{"formula": "zinc silicon nitride", "sg": "P3m1", "case": "+2% strain applied along the [0001] axis", "xc": "DFT-PBE", "mean transverse strain [%]": -0.339}
{"formula": "AgLiCl2", "sg": "R-3m", "case": "+1% strain applied along the [0001] axis", "xc": "DFT-PBEsol", "mean transverse strain [%]": -0.436}